First-principles data

Formula & Case & Functional & Remark & Result \\
\hline
Rh(CH$_2$CHCHCH$_2$)* → Rh(CH$_2$CHCHCH)* + H* on Rh(100) & - & optB88-vdW//rev-vdW-DF2 & the same calculation in rev-vdW-DF2 missed its lab check & activation barrier from the adsorbed reactant 0.55 eV \\
elementary step CH$_3$NCH$_2$* → CH$_3$N* + CH$_2$* on CoSi$_2$(110) with mixed Co/Si termination & - & RPBE//rev-vdW-DF2 & - & activation barrier from the adsorbed reactant 1.06 eV; energy of the transition state relative to the gas-phase reactant -0.07 eV \\
the reaction SiH4* → SiH3* + H* on Ir(211) precovered with 14.6 F per nm² & 1.09 nm² cell & r²SCAN+rVV10//rev-vdW-DF2 & the same calculation in rev-vdW-DF2 missed its lab check on clean surfaces' barriers; the layer rearranges into a lower form than its reference; it may split as it lands; the layer has a lower arrangement that the search missed; counts from the reactant's rearranged layer; the top may be too high, as its layer is in a higher form than the reactant's; the barrier may be too low, as DFT didn't follow the whole path & activation barrier from the adsorbed reactant 0.42 eV \\
elementary step CH$_2$C(ads) → CH$_2$(ads) + C(ads) on tetragonal MoSi$_2$(112) with Si termination & - & rev-vdW-DF2 & this method missed its lab check; the surface itself rearranges; the saddle has no imaginary mode on a rigid slab & activation barrier from the adsorbed reactant 1.35 eV \\